DFT results

1. Pd₂CuSn₄ in R-3m, -0.8% biaxial strain in the (10-10) plane: MACE-MPA-0 (machine-learned potential) lowest Γ-point phonon frequency excluding acoustic modes (imaginary reported as negative) 46.33 cm^-1
2. Rb₂SnCd₂Te₄ in C2/m: PET-OMat-S (machine-learned potential) volume 38.0 Å^3/atom
3. ordered AlP₀.₂As₀.₈ in R3m: PBEsol volume 22.3 Å^3/atom
4. SrMgInZn in R3m, on the lattice of SrMgAgZn: AM05 N(E) within ~0.2 eV of E_F 0.608 states/eV per atom, mean Fermi velocity ⟨v_F⟩ 4.925 10⁵ m/s